Calculated properties

Calculations on monoclinic CoBr2·2H2O (space group C2/m) with r2SCAN+U+rVV10 yield a minimum oxygen–hydrogen bond distance d_min of 0.97 Å, a minimum cobalt–oxygen bond distance d_min of 2.02 Å and a minimum hydrogen–bromine bond distance d_min of 2.34 Å.
Calculations on ZnNi3O7 (space group R-3) with r2SCAN+U yield a minimum nickel–oxygen bond distance d_min of 1.83 Å and a minimum zinc–oxygen bond distance d_min of 1.93 Å.
Calculations on orthorhombic LaInTe2 (space group Amm2) with r2SCAN+rVV10 yield a minimum indium–tellurium bond distance d_min of 2.85 Å and a minimum lanthanum–tellurium bond distance d_min of 3.31 Å.
Calculations on Rb2ThSi3O9 (space group P63/m) with r2SCAN yield a minimum silicon–oxygen bond distance d_min of 1.61 Å, a minimum thorium–oxygen bond distance d_min of 2.31 Å and a minimum rubidium–oxygen bond distance d_min of 2.97 Å.
Calculations on monoclinic Hf3SnO8 (space group P2) with r2SCAN yield a minimum hafnium–oxygen bond distance d_min of 2.02 Å and a minimum tin–oxygen bond distance d_min of 2.03 Å.
Calculations on tetragonal CaCo2As2 (space group I4/mmm) with r2SCAN yield a minimum cobalt–arsenic bond distance d_min of 2.31 Å and a minimum calcium–arsenic bond distance d_min of 3.15 Å.
Calculations on hexagonal TlV3O6(SeO3)2 (space group P6_3) with r2SCAN+rVV10 yield a minimum vanadium–oxygen bond distance d_min of 1.65 Å, a minimum selenium–oxygen bond distance d_min of 1.71 Å and a minimum thallium–oxygen bond distance d_min of 2.87 Å.
With r2SCAN+rVV10, we obtain for tetragonal Ag2HgSnS4 (space group I-42m) a minimum tin–sulfur bond distance d_min of 2.42 Å, a minimum silver–sulfur bond distance d_min of 2.53 Å and a minimum mercury–sulfur bond distance d_min of 2.57 Å.